Computed values

CuPaS<sub>4</sub>Sr (P2<sub>1</sub>/m) | DFT-r2SCAN | Cu–S nearest-neighbor distance: 2.23 angstrom | Pa–S nearest-neighbor distance: 2.62 angstrom | Sr–S nearest-neighbor distance: 2.85 angstrom
Ru<sub>4</sub>SbZr<sub>3</sub> (R-3m) | DFT-r2SCAN | Zr–Ru nearest-neighbor distance: 2.77 angstrom | Ru–Sb nearest-neighbor distance: 2.82 angstrom
C8H6ClNO (P21/c) | r²SCAN+rVV10 | H–N nearest-neighbor distance: 1.03 angstrom | C–H nearest-neighbor distance: 1.08 angstrom | C–O nearest-neighbor distance: 1.23 angstrom | d<sub>NN</sub>(C–C): 1.38 angstrom | C–Cl nearest-neighbor distance: 1.75 angstrom
CsFeCrCl6 (C2) | r²SCAN+U+rVV10 | Cr–Cl nearest-neighbor distance: 2.35 angstrom | Fe–Cl nearest-neighbor distance: 2.47 angstrom | Cs–Cl nearest-neighbor distance: 3.41 angstrom
Ca<sub>2</sub>MgSn (P4/mmm) | DFT-r2SCAN | Ca–Mg nearest-neighbor distance: 3.35 angstrom | Ca–Sn nearest-neighbor distance: 3.35 angstrom
manganese hexafluorotitanate (R-3) | r²SCAN+U | Ti–F nearest-neighbor distance: 1.88 angstrom | Mn–F nearest-neighbor distance: 2.10 angstrom
Ni<sub>2</sub>ScZr<sub>2</sub> (C2/m) | DFT-r2SCAN | d<sub>NN</sub>(Ni–Ni): 2.58 angstrom | Sc–Ni nearest-neighbor distance: 2.59 angstrom | Zr–Ni nearest-neighbor distance: 2.66 angstrom
ScY<sub>3</sub> (Imm2) | DFT-r2SCAN | Y–Sc nearest-neighbor distance: 3.49 angstrom | d<sub>NN</sub>(Y–Y): 3.50 angstrom
Ir<sub>3</sub>Rh<sub>3</sub>Ti<sub>2</sub> (Pm) | DFT-r2SCAN | Rh–Ir nearest-neighbor distance: 2.68 angstrom | d<sub>NN</sub>(Ir–Ir): 2.69 angstrom | d<sub>NN</sub>(Rh–Rh): 2.69 angstrom | Ti–Ir nearest-neighbor distance: 2.70 angstrom
CTiV<sub>2</sub> (Cmcm) | DFT-r2SCAN | V–C nearest-neighbor distance: 2.16 angstrom | Ti–C nearest-neighbor distance: 2.40 angstrom
CrMn<sub>4</sub>Ru (C2) | DFT-r2SCAN | d<sub>NN</sub>(Mn–Mn): 2.42 angstrom | Cr–Mn nearest-neighbor distance: 2.61 angstrom | Mn–Ru nearest-neighbor distance: 2.63 angstrom
Cs<sub>3</sub>PrAc<sub>2</sub>Te<sub>6</sub> (C2/m, #12) | r²SCAN+rVV10 | Pr–Te nearest-neighbor distance: 3.24 angstrom | Ac–Te nearest-neighbor distance: 3.34 angstrom | Cs–Te nearest-neighbor distance: 3.80 angstrom
VRuPt3 (C2/m) | DFT-r2SCAN | V–Ru nearest-neighbor distance: 2.58 angstrom | V–Pt nearest-neighbor distance: 2.60 angstrom | d<sub>NN</sub>(Pt–Pt): 2.66 angstrom | Ru–Pt nearest-neighbor distance: 2.67 angstrom
YCu3Zn2 (P6/mmm) | DFT-r2SCAN | Cu–Zn nearest-neighbor distance: 2.50 angstrom | Y–Zn nearest-neighbor distance: 2.97 angstrom
La3SbO7 (P-1) | DFT-r2SCAN | Sb–O nearest-neighbor distance: 1.97 angstrom | La–O nearest-neighbor distance: 2.32 angstrom
Se<sub>5</sub>SnSr<sub>2</sub> (P2<sub>1</sub>2<sub>1</sub>2) | r²SCAN+rVV10 | d<sub>NN</sub>(Se–Se): 2.41 angstrom | Sn–Se nearest-neighbor distance: 2.53 angstrom | Sr–Se nearest-neighbor distance: 3.11 angstrom